Within DFT (PBEsol), CoRh3Bi4P4 (P1) (biaxially strained by -3% in the (100) plane, cell otherwise fixed) (remark: doubtful: the average over energy may be far from the value at the Fermi level itself, and can even change the other way) is found to have a DOS near E_F (about ±0.4 eV) of 0.205 states/eV per atom.